Computed values

When the point defect Nb_W (next to 3 Se and 3 Te) in Se6TaTe2W3 (P-6m2, #187) (1 in 9) is calculated with r²SCAN+rVV10, the DOS within ~0.4 eV of E_F is 0.334 states/eV per atom.
When the point defect Hf_Zr in MgZr2 (C2/m, #12) (1 in 24) is calculated with HISS, the DOS within ~0.4 eV of E_F is 0.431 states/eV per atom.
We ran hybrid DFT (HSE06) on Ta substituting for Nb in NbRh2Pt (P4/mmm) (1 in 8) and found that its DOS within ~0.4 eV of E_F is 0.457 states/eV per atom.
When Al substituting for Sn in NbMoSn4 (I4/mcm) (6.25% Al) is calculated with OFR2, the DOS within ~0.4 eV of E_F is 0.606 states/eV per atom.
When Pb substituting for Ir in Mo3Ir (Pm-3n) (12.5% Pb) is calculated with HSEsol, the DOS within ~0.4 eV of E_F is 0.803 states/eV per atom.
When the point defect Mo_Sc in SScZr (P4/nmm, #129) (1 in 8) is calculated with HISS, the DOS within ~0.4 eV of E_F is 0.464 states/eV per atom.
We ran rMS-RPBEl on HfNbPtS6 (P3m1, #156) and found that its DOS within ~0.4 eV of E_F is 0.236 states/eV per atom.
We ran MS-B86bl on the neutral point defect Ru_Pt (5-fold site) in Ca2Pt3RuSi4 (P-4m2, #115) (30-atom cell) and found that its DOS within ~0.4 eV of E_F is 0.407 states/eV per atom.